DFT results

| compound | symmetry | system | functional | remark | result |
|---|---|---|---|---|---|
| gas-phase dissociative electron attachment e⁻ + Nb(O)Et3 → Nb(O)Et2 + C2H5⁻ | - | - | B2GP-PLYP-D3(BJ)//ωB97X-D3(BJ) | not checked against measurements | thermochemical reaction threshold ΔE(0 K) 3.08 eV |
| Mn substituting for Ru at the coincidence interface of RuAl(110) with O-terminated α-quartz SiO2(0001) | - | one solute atom per 1.26 nm², matched at 10:6 surface cells, rotated by 0°, SiO2 strained by 1.1% and -1% | PBEsol | not checked against measurements; an idealized interface, with no sites tried inside the SiO2; the partner has distorted; the interface was relaxed in a higher electronic state | solute segregation energy to the energetically preferred site from a substitutional site in bulk RuAl (negative if bound) -1.17 eV |
| initially bare tetragonal SrTiO3(001), SrO-ended, after adsorbing 14.9 HF per nm² | - | 1.21 nm² cell | r²SCAN+rVV10 | a rebuilt layer, which a real surface needn't reach; from a provisional projection | average ICOHP per intact Sr–O backbond prior to modification, for raised surface Sr coordinated to 6 added F -0.68 eV; ⟨ICOHP⟩ of intact Sr–O back bonds after modification (lifted surface Sr carrying 6 added F) -0.55 eV |
| PbZrO3 | Pbam | N on O's site, on the 4f site with 2 Zr neighbours at a mean 2.05 Å, in the growth that favours it most, with chemical potentials relative to the elements of -1.03 eV for N and -2.49 eV for O | r²SCAN with HSE06 band edges | an unsure finite-size correction; not checked against measurements | defect formation energy ΔHD,q (q = +5, EF = EV) -1.80 eV |
| amorphous InGaZnO4 with an amorphous HfO2 overlayer | - | O atom (bonded to 2 Zn at 1.87 to 1.92 Å and 1 In at 2.03 Å; 2.5 Å from the defect's centre; 0.4 Å into the amorphous InGaZnO4 from the interface) at an O vacancy (charge +2; 2.4 Å into the amorphous InGaZnO4 from the interface) in a stack | r²SCAN ΔSCF on HSE06 geometries | atoms' shifts narrowly missed their lab check; one small model of the interface; includes a wider rearrangement of the stack; atoms move off their sites | defect-induced shift in the O 1s binding energy of the same atom 0.75 eV |
| CH3NC* → CH2NC* + H* on the Si/Ti-terminated C54-TiSi2(131) surface (lattice parameters a < b < c) | - | - | r²SCAN+rVV10//rev-vdW-DF2 | not checked against measurements | energy change of the surface reaction, each species adsorbed on its own 0.54 eV |
| m-hafnium dioxide | - | Os_Hf center, spin-1 center in the 0 charge state, symmetry close to C1 | DD-PBE0 on HSE06 geometries | - | net unpaired spin on all hafnium atoms combined 0.03 electrons; net unpaired spin on all oxygen atoms combined 0.45 electrons; net unpaired spin on all osmium atoms combined 1.52 electrons |
| monoclinic zirconium oxide | - | Ir_Zr center, charge +1, spin 1, about C1 symmetry, nucleus: Zr with 7 O at 2.04 to 2.27 Å, 3.21 Å from the atom with the most spin | PBEsol on HSE06 geometries | not checked against measurements; the ground state is unsure | quadrupole interaction constant eQV_zz/h for zirconium-91 26.3 MHz |